DFT results

BiPdTh (space group F-43m, cubic) (element: Pd) was studied in r2SCAN, with a core hole, where its mean Pd 3d5/2 core-level binding energy from core-hole calculations equals 337.36 eV and its ΔEB of Pd 3d5/2 (max − min over sites) equals 0.00 eV.

lithium zinc phosphide (LiZnP) (space group F-43m, cubic) was studied in DFT-r2SCAN, where its electron effective mass m* equals 0.33 m_e.